## B3 Zr2 (space group No. 63)
r²SCAN+rVV10 results
atomic volume: 12 Å³ per atom

## C6H3F5O3Se (space group P-1), at 1.5 GPa
PBEsol+D3 results
atomic volume: 10 Å³ per atom